We ran RPBE on N interstitial at the Σ5 (210)[001] symmetric tilt GB in fcc Cu (one N atom per 0.14 nm² of boundary, pulled along its normal at 0 K with the lateral lattice held, 30-site bicrystal 3.6 Å across at its narrowest with boundaries 12 Å apart, strain counted from the clean bicrystal's length, tension positive) (remark: a rearranged structure's, as it has already given way in part) and found that its σ_n at ε = 30% is 12.1 GPa, its σ_n at ε = 30.75% is 12.3 GPa, its σ_n at ε = 36% is 10.3 GPa, its σ_n at ε = 39% is 11.3 GPa and its σ_n at ε = 42% is 11.4 GPa.